## reaction SnI<sub>4</sub>(g) → SnI<sub>3</sub>(g) + I(g)
B2GP-PLYP-D3(BJ)//ωB97X-D3(BJ) results
remark: not checked against measurements
bond dissociation energy at 0 K: 2.29 eV

## gas-phase dissociation Ge(OEt) → Ge + OEt
r2SCAN-D4//ωB97X-D3(BJ) results
remark: not checked against measurements; an atom's spin-orbit lowering may be too small; a structure keeps a stray imaginary mode
bond dissociation energy at 0 K: 3.59 eV

## reaction YCl<sub>2</sub>Br(g) → YClBr(g) + Cl(g)
PBE0-D3(BJ)//ωB97X-D3(BJ) results
remark: not checked against measurements
bond dissociation energy at 0 K: 5.24 eV

## Mo(CO)(N2)(g) dissociating to Mo(N2)(g) and CO(g)
B2GP-PLYP-D3(BJ)//ωB97X-D3(BJ) results
remark: not checked against measurements; a ground state's spin is unsure; a ligand is only loosely held, with no true bond
bond dissociation energy at 0 K: 1.26 eV

## reaction PO<sub>2</sub>Br(g) → POBr(g) + O(g)
PBE0-D3(BJ)//ωB97X-D3(BJ) results
remark: not checked against measurements
bond dissociation energy at 0 K: 4.85 eV

## the gas-phase dissociation CH2FCH2F → CH2F + CH2F, parent molecule: 1,2-difluoroethane
CCSD(T)//ωB97X-D3(BJ) results
remark: not checked against measurements
bond dissociation energy at 0 K: 3.92 eV

## reaction CFClBrI(g) → CFBrI(g) + Cl(g)
r2SCAN-D4//ωB97X-D3(BJ) results
remark: not checked against measurements
bond dissociation energy at 0 K: 2.98 eV

## gas-phase dissociation WCp(CO)(NO) → WCp(CO) + NO
PBE0-D3(BJ)//ωB97X-D3(BJ) results
remark: not checked against measurements; a ground state's spin is unsure
bond dissociation energy at 0 K: 3.94 eV

## vapor-phase MoF<sub>2</sub>(NH<sub>2</sub>) splitting into neutral MoF<sub>2</sub> and NH<sub>2</sub> fragments
PBE0-D3(BJ)//ωB97X-D3(BJ) results
remark: not checked against measurements
bond dissociation energy at 0 K: 3.70 eV

## the gas-phase dissociation MgS → Mg + S
CCSD(T)//ωB97X-D3(BJ) results
remark: not checked against measurements
bond dissociation energy at 0 K: 2.09 eV

## gas-phase dissociation MoCl4(OEt) → MoCl4 + OEt
r2SCAN-D4//ωB97X-D3(BJ) results
remark: not checked against measurements; a structure keeps a stray imaginary mode
bond dissociation energy at 0 K: 2.32 eV

## gas-phase dissociation Cu(OH)(dmap) → Cu(OH) + dmap, dmap: 1-dimethylamino-2-propoxo
r2SCAN-D4//ωB97X-D3(BJ) results
remark: not checked against measurements
bond dissociation energy at 0 K: 3.39 eV

## the gas-phase dissociation Me2O → CH2OMe + H, parent molecule: dimethyl ether
r2SCAN-D4//ωB97X-D3(BJ) results
remark: not checked against measurements
bond dissociation energy at 0 K: 3.86 eV

## gas-phase dissociation SiH3(nBu) → SiH2(nBu) + H
PBE0-D3(BJ)//ωB97X-D3(BJ) results
remark: not checked against measurements
bond dissociation energy at 0 K: 3.73 eV

## reaction TiF<sub>4</sub>(g) → TiF<sub>3</sub>(g) + F(g)
ωB97M-V//ωB97X-D3(BJ) results
remark: not checked against measurements
bond dissociation energy at 0 K: 5.57 eV

## gas-phase dissociation MoCp2(NH2)2 → MoCp(NH2)2 + Cp
r2SCAN-D4//ωB97X-D3(BJ) results
remark: not checked against measurements; a ground state's spin is unsure
bond dissociation energy at 0 K: 2.21 eV